Calculated properties

crystal; case; theory; remark; As 3d5/2 relative binding energy (substrate line set to zero) [eV]
clean (110)-oriented GaAs surface; "surface As atom (bonded to 3 Ga, and to Ga of the adsorbate; 0.1 Å below the adsorbate-free surface's top heavy atom) beside intact adsorbed GaMe3, adsorbate coverage of 0.74 per nm²"; PBEsol ΔSCF on r²SCAN+rVV10 geometries; "its lab check passed, but had no case like this; at best metastable, as a reacted form is lower"; 0.01